DFT results

Formula	Symmetry	System	Theory	Remark	Specific surface energy [J/m2]
AuCu2	I4/mmm	(110) surface, 4.3 Å film	r²SCAN	-	1.21
CaCuAl	I4/mmm, tetragonal	(100) facet, 4.3 Å thin film	MS0	doubtful: it includes the strain energy of another functional's geometry	0.98
HfTi4MoN6	C2/m	(100) surface, 13.6 Å film	r²SCAN	-	2.63
LaIrAl	Pnma	(010) surface, 6.4 Å film	r2SCAN+SOC	doubtful: it includes the strain energy of another functional's geometry	1.27